SnGeSi (Cm, no. 8) (-1.6% (001) biaxial strain) was studied in DFT-PBE, where its longest center-to-vertex distance in the Si coordination polyhedron equals 2.615 angstrom and its relative change in the (001) interplanar spacing equals 0.990 %. HfTaTiVSi8 (Cm) (+1% uniaxial strain along [010]) was studied in DFT-PBEsol, where its longest center-to-vertex distance in the Si coordination polyhedron equals 2.860 angstrom and its mean lateral strain ε<sub>lat</sub> equals -0.323 %. Within DFT-PBEsol, Sn3SiGe2 (Imm2) (+1% biaxial strain in the (001) plane) is found to have a longest center-to-vertex distance in the Si coordination polyhedron of 2.612 angstrom and a relative change in the (001) interplanar spacing of -0.957 %. Within DFT-PBEsol, HfTiSi2 (Cmmm) is found to have a longest center-to-vertex distance in the Si coordination polyhedron of 2.966 angstrom. Within DFT-PBE, orthorhombic tridymite (SiO2) (C2221) (+1% biaxial strain in the (100) plane) is found to have a longest center-to-vertex distance in the Si coordination polyhedron of 1.627 angstrom. ordered PtGe<sub>0.5</sub>Si<sub>0.5</sub> (Pmn2<sub>1</sub>, no. 31) (+1.5% (001) biaxial strain) was studied in DFT-PBE, where its longest center-to-vertex distance in the Si coordination polyhedron equals 2.680 angstrom and its relative change in the (001) interplanar spacing equals -1.491 %. Within DFT-PBE, ordered Si<sub>0.5</sub>Sn<sub>0.5</sub> (C2/c, no. 15) (-0.5% (001) biaxial strain) is found to have a longest center-to-vertex distance in the Si coordination polyhedron of 2.625 angstrom and a relative change in the (001) interplanar spacing of 0.427 %. TaTiSi2 (Cmmm) was studied in DFT (LDA), where its longest center-to-vertex distance in the Si coordination polyhedron equals 2.936 angstrom. Within DFT-r2SCAN, SnSi4Ge5 (Cm) (-1% uniaxial strain along [001]) is found to have a longest center-to-vertex distance in the Si coordination polyhedron of 2.423 angstrom and a mean lateral strain ε<sub>lat</sub> of 0.159 %. Within DFT-PBE, NiRuGeSi (Pm, no. 6) (-2% (001) biaxial strain) is found to have a longest center-to-vertex distance in the Si coordination polyhedron of 2.670 angstrom and a relative change in the (001) interplanar spacing of 1.822 %. Within DFT-PBE, NbTiSi<sub>4</sub> (Amm2, no. 38) (-1.5% (001) biaxial strain) is found to have a longest center-to-vertex distance in the Si coordination polyhedron of 2.815 angstrom and a relative change in the (001) interplanar spacing of 1.181 %. Within DFT-PBEsol, ZnSiO3 (Ibam) (+0.75% uniaxial strain along [100]) is found to have a longest center-to-vertex distance in the Si coordination polyhedron of 1.631 angstrom and a mean lateral strain ε<sub>lat</sub> of -0.314 %. Within DFT-PBEsol, GeSi<sub>2</sub>O<sub>6</sub> (C222, no. 21) (-1.2% (001) biaxial strain) is found to have a longest center-to-vertex distance in the Si coordination polyhedron of 1.618 angstrom and a relative change in the (001) interplanar spacing of 1.475 %. Within DFT-r2SCAN, clinopyroxene FeCaSi<sub>2</sub>O<sub>6</sub> (-1.5% [001] uniaxial strain) is found to have a longest center-to-vertex distance in the Si coordination polyhedron of 1.681 angstrom and a mean lateral strain ε<sub>lat</sub> of 0.493 %. Within DFT-PBE, Si<sub>2</sub>CN<sub>4</sub> (Aea2, no. 41) (-1% (001) biaxial strain) is found to have a longest center-to-vertex distance in the Si coordination polyhedron of 1.733 angstrom and a relative change in the (001) interplanar spacing of 0.382 %. Within DFT-PBE, ordered Sn<sub>0.5</sub>Si<sub>0.5</sub>O<sub>2</sub> (C2, no. 5) (+1.5% (100) biaxial strain) is found to have a longest center-to-vertex distance in the Si coordination polyhedron of 1.642 angstrom and a relative change in the (100) interplanar spacing of -0.286 %.